Crystal  System  Method  Remark  Net spin on all the Li atoms [electrons]  Net spin on all the Pt atoms [electrons]  Net spin on all the Si atoms [electrons]
Si  Li$_{i}$-Pt$_{Si}$ pair, q = 0, S = 1/2, approximately C1 symmetry  DD-PBE0 on HSE06 geometries  the ground state is unsure  0.01  0.22  0.77